Task: estimate the DFT-r2SCAN result for Cr2RhIr5 (Amm2).
Answer: net magnetic moment 0.25 μB/atom